SnSSe in C2/m, freestanding sheet, 1 monolayer
functional: HSE06@PBE
electron affinity: 5.00 eV